DFT results

formula	symmetry	system	theory	remark	result
wurtzite AlN doped with Si (12.5% of cation sites), charge-compensated by cation vacancies (4.17% of cation sites)	-	cell and ions relaxed to zero stress, single Al40Si6N48 SQS cell	DFT (r2SCAN)	not checked against measurements	lattice constant a 3.091 Å; lattice constant c 4.953 Å
ordered Hf0.5Zr0.5O2	Pc, No. 7	Hf-site Ti (Ti_Hf), ordered alloy, lowest-energy configuration for each charge state	hybrid DFT (HSE06)	the supercell may bias an open shell's anisotropy; not checked against measurements	transition level above the valence band top at a hydrostatic volume change of -1.5% (0/-1) 3.777 eV; transition level above the valence band top at a hydrostatic volume change of +1.5% (0/-1) 3.666 eV; transition level above the valence band top at -2% biaxial strain in the (001) plane (0/-1) 3.815 eV; transition level above the valence band top at +2% biaxial strain in the (001) plane (0/-1) 3.686 eV; transition level above the valence band top at -1% strain under uniaxial stress along [100] (0/-1) 3.684 eV; transition level above the valence band top at +1% strain under uniaxial stress along [100] (0/-1) 3.747 eV
Ir(111), with a quarter layer of O in fcc hollows (2×2)	-	C atom (bonded to 3 H and C) of intact adsorbed Pt(MeCp)Me3, coverage 0.98 per nm²	r2SCAN on r2SCAN+rVV10 geometries	-	Bader charge of C (ground state) 0.08 e; Bader charge of C (with the core hole, counting its charge) -1.13 e; adsorbate's gain of Bader electrons with the core hole (which overstates the charge transfer) 0.47
amorphous SiOCN containing 11 atomic percent hydrogen (modeled as Si40O40N18C10H14)	-	reaction Si-O + H2 → Si-H + H-O of one molecule with one Si-O bond, attack on Si bonded to 3 O and 1 N, cleaving one typical 1.62 Å bond to O that bridges 2 Si at 120°	r2SCAN+rVV10	the glass is a bond-switching model; the attacked bond doesn't fully break	zero-point correction to the transition-state energy (relative to the free gas and the empty glass) 0.14 eV; zero-point correction to the reaction energy (from the free gas and the empty glass) 0.28 eV
unsupported 6-cation-layer HfO2 (100) slab cleaved from the monoclinic P21/c phase	-	4 H2O adsorbed on each surface per 27 Å² cell	one-shot HSE06 on r2SCAN+rVV10 orbitals and geometries	not checked against measurements	energy relative to the bulk monoclinic (P21/c) phase and free H2O at 0 K -172.0 meV per cation
rock salt Al0.75Sc0.25N with Lu on 12.5% of the cation sites	-	stress-free, one quasi-random Al30Sc12Lu6N48 cell	r2SCAN+rVV10	-	mean Bader charge of Al 2.52 e; mean Bader charge of Sc 1.89 e; mean Bader charge of Lu 1.93 e; mean Bader charge of N -2.29 e
gaseous bis(ethylcyclopentadienyl)magnesium (Mg(EtCp)2)	-	C atom (bonded to H, 2 C and Mg; C-C 1.42 Å, C-Mg 2.32 Å; one of 4 alike), molecule in vacuo	r2SCAN+rVV10	-	bond length C-H 1.08 Å
non-crystalline In–Ga–Zn oxide with [In]:[Ga]:[Zn] = 2:1:3	-	O atom (bonded to 1 In and 3 Zn; 3.91 Å from the defect) at an O vacancy (charge 0; the missing O was bonded to 1 In, 2 Ga and 1 Zn; nearest metals Ga at 1.5 Å, In at 1.9 Å, Zn at 2.0 Å, Ga at 2.4 Å and In at 3.2 Å)	LAK on r2SCAN geometries	such values missed their lab check; a learned potential made the glass; the sign means little, as η is near 1	quadrupole coupling C_Q of ¹⁷O 2.99 MHz
Al	Fm-3m, No. 225	pair of substitutional molybdenum (replacing aluminum) and interstitial nitrogen atoms, 108-site cell, 2.12 Å separation, no common host neighbours, N with 3 Al neighbours	RPBE on rescaled r2SCAN geometries	not checked against measurements; takes r2SCAN's k-mesh correction, which is too large for this functional; the interaction reaches far, so further shells and periodic images may matter	binding energy (positive if they attract) -0.689 eV
amorphous In-Ga oxide (In:Ga = 2:1)	-	O atom (bonded to 4 In at 2.05 to 2.43 Å), defect-free, quenched sample 2	LAK on r2SCAN geometries	such values missed their lab check; a learned potential made the glass	quadrupole coupling C_Q of ¹⁷O -3.01 MHz
PtAl2	Fm-3m, No. 225	F_i diffusion, p(HF) = p(H2) = 1 bar, assuming a dilute solution and no compound formation	RPBE + harmonic transition-state theory on rescaled r2SCAN geometries and vibrations	not checked against measurements; a lower, broken-up form of the interstitial isn't counted; one hop wasn't confirmed by a DFT saddle, so a barrier may be higher; in at least one functional the barrier is too small to resolve	log10 of the permeability in atoms/(m s) (100 °C) -1.6; log10 of the permeability in atoms/(m s) (400 °C) 7.1; log10 of the permeability in atoms/(m s) (800 °C) 11.2
intermediate formed during Si–O scission of Si(OH)2F-OSi(OH)3 (SiO2 model cluster) by OH⁻ in water	-	4 further explicit waters, etchant at 1 mol/L, associative path; at this point: adduct	ωB97M-V/SMD//B3LYP-D4	-	Si-O Wiberg bond order (bond to the leaving group) 0.57; intrinsic atomic orbital charge on the central Si 1.92 e; intrinsic atomic orbital charge on the leaving O -1.04 e